Simulation summary

monoclinic Mg2CoZn2Ag (space group C2/m); HSE; average DOS within approximately ±0.2 eV of the Fermi level 0.341 states/eV per atom
orthorhombic Mg3RhGa2 (space group Immm), +2% [100] uniaxial strain; HSE (remark: doubtful: it relaxed to a cell whose proportions differ from the given one's by over 8%); average DOS within approximately ±0.2 eV of the Fermi level 0.377 states/eV per atom; energy relative to the unstrained structure 1.472 meV per atom; σ (uniaxial, tension positive) 0.950 GPa
tetragonal Ta2WMo (space group P4/mmm); HSE; average DOS within approximately ±0.2 eV of the Fermi level 0.642 states/eV per atom; mean magnitude of the group velocity on the Fermi surface 7.134 10⁵ m/s
orthorhombic ZnSn5 (space group Cmmm); HSE; average DOS within approximately ±0.2 eV of the Fermi level 0.420 states/eV per atom
MnP-type platinum monosilicide; GGA-PBEsol; average DOS within approximately ±0.2 eV of the Fermi level 0.235 states/eV per atom
η-Ti3N2 (space group R-3m); HSE; average DOS within approximately ±0.2 eV of the Fermi level 0.258 states/eV per atom
orthorhombic NbWAlCu (space group Pmm2); r²SCAN; average DOS within approximately ±0.2 eV of the Fermi level 0.614 states/eV per atom; mean magnitude of the group velocity on the Fermi surface 3.315 10⁵ m/s; orientationally averaged unscreened plasma frequency 4.080 eV; bulk resistivity × MFP, directional mean 12.90 10⁻¹⁶ Ω m²
monoclinic GeSi3C6 (space group Cm), under 10 GPa; WC; average DOS within approximately ±0.2 eV of the Fermi level 0.145 states/eV per atom
tetragonal PdNiIn (space group P4/nmm), constrained to the PdNiGe lattice; r²SCAN; average DOS within approximately ±0.2 eV of the Fermi level 0.488 states/eV per atom
orthorhombic Mg6AlSn (space group Amm2); TM; average DOS within approximately ±0.2 eV of the Fermi level 0.355 states/eV per atom
trigonal V6Sn2O (space group P-3m1); v2-sregTM; average DOS within approximately ±0.2 eV of the Fermi level 0.628 states/eV per atom
orthorhombic ZrTi2O (space group Cmmm); r²SCAN; average DOS within approximately ±0.2 eV of the Fermi level 0.567 states/eV per atom; mean magnitude of the group velocity on the Fermi surface 3.146 10⁵ m/s; orientationally averaged unscreened plasma frequency 3.636 eV; bulk resistivity × MFP, directional mean 14.88 10⁻¹⁶ Ω m²
Ti3Rh (space group Pm-3n); r²SCAN; average DOS within approximately ±0.2 eV of the Fermi level 1.383 states/eV per atom
tetragonal Au5AgGa (space group P4/mmm); r²SCAN (remark: doubtful); average DOS within approximately ±0.2 eV of the Fermi level 0.323 states/eV per atom
hexagonal TbCu2Al3 (space group P6/mmm); HSE; average DOS within approximately ±0.2 eV of the Fermi level 0.205 states/eV per atom; electron spin polarization in an energy window around E_F 9.85 %; largest atomic spin magnetic moment 6.118 μ_B
NiGe (space group P213), on the lattice of RhGe; LDA (VWN) (remark: doubtful: the average over energy may be far from the value at the Fermi level itself, and can even change the other way); average DOS within approximately ±0.2 eV of the Fermi level 0.504 states/eV per atom
tetragonal Ti3RuCN3 (space group P4mm), constrained to the Ti3NbCN3 lattice; optB88-vdW; average DOS within approximately ±0.2 eV of the Fermi level 0.464 states/eV per atom
rhombohedral In2N (space group R-3m); r²SCAN+D3(BJ); average DOS within approximately ±0.2 eV of the Fermi level 0.239 states/eV per atom
HfZrPb (space group P4/nmm); BEEF-vdW; average DOS within approximately ±0.2 eV of the Fermi level 0.852 states/eV per atom
cubic Ag3Ge (space group Pm-3m); vdW-DF3-opt2; average DOS within approximately ±0.2 eV of the Fermi level 0.313 states/eV per atom; mean magnitude of the group velocity on the Fermi surface 10.43 10⁵ m/s
rhombohedral Zr2ZnGa3 (space group R-3m); GGA-PBEsol; average DOS within approximately ±0.2 eV of the Fermi level 0.515 states/eV per atom; G_Hill 88.75 GPa; Young's modulus (Voigt–Reuss–Hill average) 215.4 GPa; elastic constant C11 241.0 GPa; elastic constant C12 64.58 GPa; elastic constant C13 65.77 GPa
monoclinic VTaGe4 (space group C2/m), under 20 GPa; HSE; average DOS within approximately ±0.2 eV of the Fermi level 0.251 states/eV per atom
LaGaAsF (space group P4/nmm); r²SCAN; average DOS within approximately ±0.2 eV of the Fermi level 0.427 states/eV per atom
tetragonal Ni2CuIn (space group P4/mmm); r²SCAN; average DOS within approximately ±0.2 eV of the Fermi level 0.351 states/eV per atom; mean magnitude of the group velocity on the Fermi surface 4.383 10⁵ m/s; orientationally averaged unscreened plasma frequency 4.504 eV; Drude ħω_p (ab-plane component) 3.882 eV; ω_p ∥ c 5.543 eV; bulk resistivity × MFP, directional mean 15.82 10⁻¹⁶ Ω m²